Simulation summary

| Crystal | Symmetry | System | Method | Remark | Result |
|---|---|---|---|---|---|
| ordered Sn0.5Ge0.5N | Ima2, #46 | (010)-plane biaxial strain: +3% | PET-OMat-S (machine-learned potential) | - | strain energy 16.84 meV/atom; average in-plane normal stress (+ tensile, − compressive) 6.010 GPa |
| WTeO6 | P4/mmm, #123 | - | DFT (PBE) | doubtful | D(E) averaged from about 0.2 eV below to about 0.2 eV above E_F 0.122 states/eV per atom |
| Zn3S2Te | P3m1, #156 | - | DFT (r2SCAN) | - | harmonic average of the effective mass of holes over crystal directions 0.294 m0; G_H 30.97 GPa; E_VRH 80.17 GPa; c11 113.0 GPa; c12 42.14 GPa |
| Mn2AsBr | P3m1 | at 3 GPa | rVV10 | - | net magnetic moment μ 0.00 Bohr magnetons per atom |
| TiW | Cmmm, #65 | - | DFT (PBE) | - | crystal density 11.90 g cm⁻³; average distance from each atom to its closest neighbor 2.748 Å; cell length a 3.174 Å; cell length b 4.542 Å; cell parameter along the c axis 4.487 Å; mean distance between the tungsten site and the 14 closest atoms 2.942 Å |
| Pb2ZrTiO6 | P4/mmm | - | DFT (r2SCAN) | - | E_form -2.57 eV/atom |
| MnSe | R-3m | on the lattice of MnS | PBE0 | - | net magnetic moment μ 0.00 Bohr magnetons per atom |
| tetragonal TlInTe2 | I4/mcm, #140 | - | DFT (PBEsol) | - | softest optical mode frequency at q = 0 (negative if unstable) 22.80 cm-1 |
| Co2PtPdSi2 | P-4m2, #115 | - | DFT (PBEsol) | - | D(E) averaged from about 0.2 eV below to about 0.2 eV above E_F 0.496 states/eV per atom |
| Cd2ZnTe3 | Cm, #8 | Imm2-type ordering | bond-order (force field) | - | average volume per atom 31.7 Å³ per atom |
| Al3As2Sb | P3m1, #156 | ε = +1.5% along [1-100], all other strain components zero | DFT (PBEsol) | - | average distance from each atom to its closest neighbor 2.513 Å; d_min(As–first shell) 2.477 Å; longest As bond length in the first coordination shell 2.525 Å |
| GaCBr | P-3m1, #164 | - | DFT (LDA) | - | E_form -0.06 eV/atom |
| Cs2Mn2Ge2O7 | P-31m, #162 | - | PBE+U | - | net magnetic moment μ 0.00 Bohr magnetons per atom |
| In4PAsSb2 | R3m | - | DFT (LDA) | - | E_form -0.12 eV/atom |
| Sr2LaIrO6 | R-3 | on the lattice of Ba2LaIrO6 | DFT (PBE) | - | net magnetic moment μ 0.20 Bohr magnetons per atom |
| Pb4Sn3Se7 | R-3m, #166 | (0001)-plane biaxial strain: +2% | vdW-DF | - | strain energy 5.588 meV/atom; average in-plane normal stress (+ tensile, − compressive) 1.318 GPa |